Calculated properties

PET-OMat-S (machine-learned potential) gives rhombohedral Lu2N [R-3m] a c44 of 19.79 GPa, a Voigt-Reuss-Hill Poisson ratio ν_VRH of 0.285, a polycrystalline longitudinal sound velocity of 3.584 km s⁻¹, an aggregate shear-wave velocity VS of 1.964 km s⁻¹ and a Debye temperature (elastic) of 244.3 K.
SevenNet-0 (machine-learned potential) predicts that rhombohedral HfMgO3 [R-3] has a minimum optical phonon frequency ω_min at the Γ point (imaginary modes negative) of 116.1 cm⁻¹.
hybrid DFT (HSE06) gives tetragonal RuW2Ta3 [P4/mmm] a near-Fermi-level density of states (DOS, window half-width ≈ 0.2 eV) of 0.355 states/eV per atom.
BEEF-vdW predicts that trigonal ordered Sn0.5Ge0.5 [P-3m1] ((0001) plane strained biaxially by -0.8%) has a near-Fermi-level density of states (DOS, window half-width ≈ 0.2 eV) of 0.249 states/eV per atom, a ⟨vF⟩ of 4.077 10⁵ m/s, an energy difference ΔE with respect to the unstrained lattice of 1.066 meV per atom and a mean biaxial stress (tension positive) of -0.645 GPa.
SG4 gives trigonal CaSrNI [P-3m1] a total (electronic + ionic) dielectric constant of 15.
hybrid DFT (HSE06) predicts that rhombohedral SrSb2HfO6 [R3] has a computed minimum direct energy gap of 4.782 eV.
mTASK predicts that Cd2Zn2SSe3 [P3m1] has a hole eff. mass (directional harmonic avg.) of 0.470 m_e.
PET-OMat-S (machine-learned potential) predicts that tetragonal Sn4AuRu [P4/mmm] has a Hill shear modulus of 16.31 GPa, a VRH-averaged elastic modulus E of 45.48 GPa, a c11 of 94.40 GPa, a c12 of 69.59 GPa, a c13 of 56.68 GPa and a c33 of 89.68 GPa.
r2SCAN-L gives BaMgCu2Al2 [P-3m1] a near-Fermi-level density of states (DOS, window half-width ≈ 0.2 eV) of 0.461 states/eV per atom.
SevenNet-0 (machine-learned potential) predicts that tetragonal Cu2CaSiS4 [I-42m] has a ΔHf of -0.9 eV atom⁻¹.
DFT (PBEsol) predicts that orthorhombic ordered Ba0.5Sr0.5BrI [Imma] has an average ε∞ of 4.244 and a direction-averaged n(0) of 2.060.
DFT (PBEsol) predicts that monoclinic ordered K3AgI0.5Br1.5 [C2] has a Hill shear modulus of 6.14 GPa, a VRH-averaged elastic modulus E of 15.76 GPa, a Voigt-Reuss-Hill Poisson ratio ν_VRH of 0.283, a polycrystalline longitudinal sound velocity of 2.618 km s⁻¹ and an aggregate shear-wave velocity VS of 1.439 km s⁻¹.